Calculated properties

## β-Ga2O3 (C2/m), Ca on Ga's site next to F on O's site, charge +1, spin 1/2, on the O site with 3 Ga at a mean 1.91 Å and the Ga site with 6 O at a mean 2.00 Å, about C1 symmetry, nucleus: Ga with 6 O at 1.94 to 2.08 Å, 4.4 Å from the atom with the most spin
DD-PBE0 on HSE06 geometries results
remark: the isotropic part lacks core polarization
isotropic ⁶⁹Ga hyperfine coupling a: -8.90 MHz
axial ⁶⁹Ga hyperfine coupling b (A∥ = a + 2b): 0.76 MHz

## the gas-phase ligand exchange Ti(CH3)2I2 + Al(CH3)3 → Ti(CH3)3I + Al(CH3)2I
transition-state theory with Eckart tunneling on ωB97M-V//ωB97X-D3(BJ) results
remark: not checked against measurements; a lower saddle may exist; part of the path wasn't followed, so the barrier may be higher
log10 of the reaction probability per collision (100 °C, high-pressure limit): -9.4
log10 of the reaction probability per collision (200 °C, high-pressure limit): -8.7
log10 of the reaction probability per collision (300 °C, high-pressure limit): -8.3
log10 of the reaction probability per collision (400 °C, high-pressure limit): -7.9

## Nb_W+F_Se complex, two substituents on neighbouring sites, in isolated free-standing monolayer 2H-WSe₂
HSE results
most stable charge with Fermi level in mid gap: 0.00 e
highest stable charge: 0.00 e
lowest stable charge: -1 e

## 2H-tungsten disulfide (P6₃/mmc), complex formed by a sulfur vacancy and a carbon atom occupying a sulfur lattice site, 2H polytype, at the measured lattice, charge 0, C3v symmetry, local vibrational mode: the highest of 2, 2-fold degenerate
r²SCAN results
isotope shift of the harmonic wavenumber (¹³C in place of ¹²C at the defect's C): -29.7 cm-1